DFT results

1. LiTaO2 (R3m): DFT-r2SCAN D_calc 9.53 g/cm³, energy relative to competing phases 26 meV atom⁻¹, crystal binding energy relative to isolated atoms 6.36 eV per atom